Computed values

r2SCAN meta-GGA gives an O atom (bonded to 2 In and 1 Zn; 2.64 Å from the defect) at interstitial H (charge -1; as H on metal; nearest metals In at 1.9 Å, In at 2.1 Å, In at 2.8 Å, In at 2.8 Å and Zn at 2.9 Å) in amorphous InGaZnO4 of low density (4.75 g/cm³) (remark: not checked against measurements; a learned potential made the glass; the structure isn't a minimum in HSE06; usually not the lowest form at this charge; without the cell's charged background, about 0.2 eV higher per unit of positive charge; with the core hole its sign may differ) an initial-state O 1s binding-energy shift (relative to its element's mean in the defect-free film) of -0.48 eV and an initial-state O 1s binding-energy shift (relative to the same atom without the defect) of -0.50 eV.